[r2SCAN] TiFeCo2 in P4/mmm: interband ε2 (3 eV) = 27, interband ε2 (5 eV) = 6.6
[r2SCAN] Y5Ir4In in P4/mmm: colour CIELAB (L*) = 74, colour CIELAB (a*) = 6, colour CIELAB (b*) = 8, colour CIELAB (C*) = 10